Simulation summary

Crystal; Symmetry; System; Functional; Remark; Result; observed
trigonal HfMoC; P31m; -; HSE06; -; density of states within about 0.2 eV of the Fermi energy 0.402 states/eV per atom; -
rhombohedral Sc2SbSe; R3m; on the lattice of Sc2SbTe; LDA; -; "density of states within about 0.2 eV of the Fermi energy 0.707 states/eV per atom; mean Fermi velocity ⟨vF⟩ 2.700 10⁵ m/s"; -
Cu; Fm-3m; +2% uniaxial strain along [110], other dimensions held; r2SCAN+D3(BJ); -; "density of states within about 0.2 eV of the Fermi energy 0.285 states/eV per atom; mean Fermi velocity ⟨vF⟩ 11.41 10⁵ m/s; Drude plasma energy ħω_p averaged over directions 9.255 eV; mean ρ0 × λ over crystal directions 6.585 10⁻¹⁶ Ω m²; elastic strain energy 3.699 meV/atom; longitudinal stress in uniaxial tension (+) or compression (−) 5.191 GPa"; unstrained Cu (Fm-3m): plasma energy 9 eV (approximate, Drude plasma energy)
HfWTi2C4; Pmmm; -; optB88-vdW; -; density of states within about 0.2 eV of the Fermi energy 0.342 states/eV per atom; -
trigonal Ag2AuSn2; P3m1; -; SOGGA; -; density of states within about 0.2 eV of the Fermi energy 0.374 states/eV per atom; -
tetragonal TiAuAg2; I4/mmm; -; HSE06; doubtful: it relaxed to a cell whose proportions differ from the given one's by over 8%; "density of states within about 0.2 eV of the Fermi energy 0.405 states/eV per atom; degree of spin polarisation around EF 13.90 %; max. atomic spin moment ms 1.417 Bohr magnetons"; -
PtAg3; Pm-3m; at 4 GPa; OFR2; doubtful; density of states within about 0.2 eV of the Fermi energy 0.279 states/eV per atom; -
monoclinic ScSbS2; C2/c; -; r²SCAN; -; density of states within about 0.2 eV of the Fermi energy 0.144 states/eV per atom; -